Calculated properties

SnLa12Si6 [Im-3] by r²SCAN → G 10.1 GPa, tensile modulus 28.2 GPa, Poisson coefficient 0.39, crystal density 5.56 g/cc, K 41.9 GPa, A^U 3.3